{"formula": "diamond-cubic Ge", "sg": "Fd-3m", "case": "Co on Ge's site, at the measured lattice, charge -1, spin 1, about C3v symmetry, nucleus: Co with 4 Ge at 2.36 to 2.39 Å, part of the defect and with the most spin", "xc": "r2SCAN on HSE06 geometries", "remark": "transition-metal guests' couplings missed their lab check; sensitive to the k-mesh; the orbital term is left out, and may be large; in a test radical the isotropic part was over 25% off the all-electron value", "isotropic HFC a_iso for cobalt-59 [MHz]": -37.0, "⁵⁹Co dipolar hyperfine term A_dip (A∥ = A_iso + 2A_dip) [MHz]": -22.7}
{"formula": "anatase titanium(IV) oxide", "sg": "I4_1/amd", "case": "Co_Ti, charge +1, spin 1, about Cs symmetry, nucleus: Co with 6 O at 1.77 to 1.94 Å, part of the defect and with the most spin", "xc": "DD-PBE0 on HSE06 geometries", "remark": "transition-metal guests' couplings missed their lab check; a lower, rearranged state exists; the orbital term is left out, and may be large", "isotropic HFC a_iso for cobalt-59 [MHz]": -85.0, "⁵⁹Co dipolar hyperfine term A_dip (A∥ = A_iso + 2A_dip) [MHz]": -72.1}
{"formula": "diamond cubic Si", "sg": "Fd-3m", "case": "Zn on Si's site next to interstitial Co, charge 0, spin 1/2, about Cs symmetry, nucleus: Co with 1 Zn at 2.40 Å and 9 Si at 2.46 to 2.84 Å, part of the defect and with the most spin", "xc": "r2SCAN on HSE06 geometries", "remark": "transition-metal guests' couplings missed their lab check; the ground state is unsure; may be spin-contaminated; the orbital term is left out, and may be large; in a test radical the isotropic part was over 25% off the all-electron value", "isotropic HFC a_iso for cobalt-59 [MHz]": -143, "⁵⁹Co dipolar hyperfine term A_dip (A∥ = A_iso + 2A_dip) [MHz]": -23.7}
{"formula": "3C-SiC", "sg": "F-43m", "case": "Co on Si's site, 3C polytype, charge 0, spin 1/2, about Cs symmetry, nucleus: Co with 4 C at 1.93 to 1.94 Å, part of the defect and with the most spin", "xc": "DD-PBE0 on HSE06 geometries", "remark": "transition-metal guests' couplings missed their lab check; the orbital term is left out, and may be large", "isotropic HFC a_iso for cobalt-59 [MHz]": -66.8, "⁵⁹Co dipolar hyperfine term A_dip (A∥ = A_iso + 2A_dip) [MHz]": 125}